Simulation summary

compound, case, functional, remark, E_ads of the molecule (negative = bound) [eV]
clean tungsten (110) surface, "bis(tert-butylimido)bis(dimethylamido)molybdenum adsorbed on a full inhibitor layer of aniline (bound by aniline → C6H6N* + ½ H2; 2.7 per nm²), surface cell area 1.48 nm²", optB88-vdW//r²SCAN+rVV10, not checked against measurements, -1.28
amorphous HfO2 surface with an OH density of 6.7 nm⁻², "HfCl4 adsorbed on a full inhibitor layer of 1-hexyne (bound by BuCCH + OH* → C6H9* + H2O; 5.0 per nm²), less one molecule per cell,, surface cell area 1.19 nm²", optB88-vdW//r²SCAN+rVV10, not checked against measurements; it binds more strongly between the inhibitors; one patch of a glass that a learned potential made, -0.78